Compound & Space group & Case & Theory & Mean surface energy [J/m²] & Mean tensile surface stress averaged over directions [N/m] \\
\hline
GdAl & Cmcm, no. 63 & (001) surface plane, terminated by Gd2Al over Al and, on the other side, terminated by Al over Gd2Al & r2SCAN meta-GGA & 1.21 & 0.5 \\
ErPdTl & P-62m, no. 189 & (11-20) surface plane, terminated by 2 Er over Tl and, on the other side, terminated by Er over 3 Pd & r2SCAN meta-GGA & 1.24 & 0.3 \\
magnesium cobalt sulfide & Fd-3m, no. 227 & (110) surface plane, terminated by MgCoS2 over S and, on the other side, terminated by S over Co & r2SCAN meta-GGA & 1.08 & -0.1 \\
Cu4NiSi2S7 & P1, no. 1 & (-111) surface plane, terminated by Cu over S and SiS and, on the other side, terminated by S over Ni & r2SCAN meta-GGA & 0.59 & 0.2 \\
AuGa5Te8 & C2 & (11-1) surface, ending in 2 Te over Ga and, on the other side, ending in 2 Te over AuGa & r2SCAN+rVV10 & 0.48 & 0.0 \\
La2Au3Ga4Al & P-4m2, no. 115 & (001) surface plane, terminated by half a plane of La over Au and, on the other side, terminated by half a plane of La over Ga & r2SCAN meta-GGA & 1.42 & 0.4 \\
HfFeGe & P-62m, no. 189 & (11-21) surface plane, terminated by 2 Ge over 2 Hf and, on the other side, terminated by FeGe over Hf & r2SCAN meta-GGA & 1.85 & 1.5 \\
Ho2CuGe6 & Amm2, no. 38 & (100) surface plane, terminated by Ho2Ge2 over CuGe4 and, on the other side, terminated by CuGe4 over Ho2Ge2 & r2SCAN meta-GGA & 1.18 & 0.9 \\